Within PBE+D3, C3GePbSi2Sn [Cm] (remark: doubtful: it includes the strain energy of another functional's geometry) is found to have a formation energy referenced to the Cm phases of GeSi3C3Sn and GePb3C3Sn of 55.31 meV/atom.